r2SCAN+rVV10 run on ScGeTaO₆ (P4₂nm), lead at the scandium position (Pb(Sc)), substituted fraction x = 1/4 (remark: doubtful) finished: net spin moment of the cell = 0.500 μB, largest spin moment on one atom = 0.102 μB
DFT-PBEsol run on dolomite-type SrMgC₂O₆, gallium at the carbon position (Ga(C)), substituted fraction x = 1/8 finished: calculated widest gap near the Fermi level = 4.603 eV, calculated gap between filled and empty levels = 0.000 eV
DFT-PBEsol run on InAl₅P₂Sb₄ (P1), neutral phosphorus-on-aluminum antisite (P(Al)) (site 5 of 5), relative to the pure elements, supercell of 36 atoms finished: formation energy = 1.81 eV
DFT (r2SCAN) run on 4Hb-TaS₂ (P6₃/mmc), 2D form, 3L finished: calculated band gap = 0.00 eV
DFT (r2SCAN) run on YNiO₃ (Pnma), (001)-oriented surface, film 5.1 angstroms in thickness finished: surface energy = 1.43 J/m2
vdW-DF2 run on CaZnIn (P6̄2m), (101̄0)-oriented surface, film 18.8 angstroms in thickness (remark: doubtful: it includes the strain energy of another functional's geometry) finished: surface energy = 0.51 J/m2
DFT-PBEsol run on Nb₂CrIr₉ (P4/mmm), neutral niobium vacancy defect (v(Nb)), cell size N_atoms = 48 finished: density of states within about 0.4 eV of the Fermi level = 0.667 states/eV per atom, spin polarisation near the Fermi level = 15.76 %, net spin moment of the cell = 2.554 μB, largest spin moment on one atom = 1.251 μB
PET-OMAD-S (machine-learned potential) run on PdPtAs₄ (P2₁/c) finished: volume = 17.9 Å³/atom
PET-MAD-S 1.6 (machine-learned potential) run on ordered Mg₁.₅Zn₀.₅AgF₅ (Cm) finished: shear modulus (Hill average) = 27.48 GPa, Young's modulus (Hill average) = 73.49 GPa, highest zone-centre vibration of the computed cell = 522.4 cm⁻¹, energy of mixing from Mg2AgF5 and Zn2AgF5 in the Cmcm structure = 1.264 meV/atom, Poisson's ratio (Hill average) = 0.337, longitudinal speed of sound in a polycrystal = 4.962 km/s
DFT (r2SCAN) run on MnFe₂Co₃ (Cmmm), (010)-oriented surface, film 8.0 angstroms in thickness finished: density of states within about 0.2 eV of the Fermi level = 0.615 states/eV per atom, spin polarisation near the Fermi level = -45.60 %, largest spin moment on one atom = 3.605 μB
hybrid DFT (HSE06) run on SrAu₂In (P6₃/mmc), neutral gold vacancy defect (v(Au)), cell size N_atoms = 32 finished: density of states within about 0.4 eV of the Fermi level = 0.407 states/eV per atom
mBJ run on hexagonal YH₃O₃, barium at the yttrium position (Ba(Y)), substituted fraction x = 1/4 finished: net spin moment of the cell = 1 μB, largest spin moment on one atom = 0.134 μB
DFT-PBEsol run on CsK₂Au₂ (Cmc2₁) finished: bulk modulus = 12 GPa
HISS run on LaPt₂Zn₂ (I4/mmm), (100)-oriented surface, film 6.0 angstroms in thickness (remark: doubtful) finished: work function = 3.78 eV
r2SCAN+D3(BJ) run on ordered PtS₀.₄Se₁.₂Te₀.₄ (Cm), neutral platinum vacancy defect (v(Pt)) (next to 2 S, 3 Se and 1 Te), relative to the pure elements, supercell of 30 atoms finished: formation energy = 2.84 eV
HSEsol run on MgTiCuIn, film with its surfaces parallel to the (110) planes, around 11 angstroms thick, outermost indium swapped out for aluminum finished: density of states within about 0.2 eV of the Fermi level = 0.344 states/eV per atom, spin polarisation near the Fermi level = 3.35 %, largest spin moment on one atom = 1.092 μB
MACE-MPA-0 (machine-learned potential) run on TiCoNiCu (F-43m), Pt substituting for Ni, 1 in 8 finished: substitution energy = -0.64 eV
HSE06+D3(BJ) run on MoSSe (Pmma), neutral sulfur vacancy defect (v(S)), relative to the pure elements, supercell of 24 atoms (remark: doubtful: it includes the strain energy of another functional's geometry) finished: formation energy = 3.92 eV
DFT (LDA) run on CaMg₂Cu₂ (C2/m), neutral magnesium-on-copper antisite (Mg(Cu)), cell size N_atoms = 45 finished: density of states within about 0.4 eV of the Fermi level = 0.437 states/eV per atom
SevenNet-0 (machine-learned potential) run on MgAlGaO4 (Cm) finished: volume = 10.1 Å³/atom
mBEEF run on ZrMnPt₂ (I4/mmm), (100)-oriented surface, film 8.0 angstroms in thickness (remark: doubtful: it includes the strain energy of another functional's geometry) finished: surface energy = 1.77 J/m2
DFT (r2SCAN) run on NiAs-type AlAs (P6₃/mmc), gallium at the aluminum position (Ga(Al)), substituted fraction x = 1/24 finished: lattice constant a = 3.762 Å, lattice constant c = 5.912 Å, mean distance from the doped site to its 6 nearest neighbours = 2.654 Å, change in volume per atom = 0.272 %
DFT (r2SCAN) run on Ti₂CoIr₃ (R3̄m) (remark: doubtful: the cell and its end members may not have kept one structure) finished: energy of mixing from TiCo2 and TiIr2 in the Fd-3m structure = -62.67 meV/atom
hybrid DFT (HSE06) run on RuCo4Ni3 (Pmm2), (110) surface, 10.1 Å film (remark: doubtful: it includes the strain energy of another functional's geometry) finished: surface energy = 1.70 J/m2
DFT (r2SCAN) run on SrHfZr₂N₄ (R3m), lead at the zirconium position (Pb(Zr)) (site 2 of 2), substituted fraction x = 1/8 finished: substitution energy = 6.74 eV
PBEsol+DMFT run on CoI₂O₆ (P2₁), sulfur at the oxygen position (S(O)) (site 1 of 6), substituted fraction x = 1/24 finished: largest lasting moment of a d shell in the paramagnet = 2.863 μB, largest instantaneous moment of a d shell = 2.890 μB
DFT-PBEsol run on RhIn₄ (P2/m), neutral interstitial indium (Inᵢ), indium-rich, 30 atoms/cell finished: formation energy = 0.39 eV
DFT (LDA) run on AlNbC₂ (R3̄m), (112̄0)-oriented surface, film 9.3 angstroms in thickness (remark: doubtful: it includes the strain energy of another functional's geometry) finished: surface energy = 3.04 J/m2
SevenNet-0 (machine-learned potential) run on Nb6MoRu (I4/mmm), (100) surface, 6.8 Å film finished: surface energy = 2.41 J/m2
PBEsol+DMFT run on Nb₃B₄ (C2/m), indium at the niobium position (In(Nb)) (7-fold site), substituted fraction x = 1/15 finished: largest lasting moment of a d shell in the paramagnet = 0.094 μB, largest instantaneous moment of a d shell = 1.688 μB
hybrid DFT (HSE06) run on Nb₅Mo₄Co (P4/mmm) finished: calculated band gap = 0.00 eV
hybrid DFT (HSE06) run on BiSb₃Te₆ (Imm2) (remark: doubtful: it includes the strain energy of another functional's geometry) finished: formation energy = 0.04 eV/atom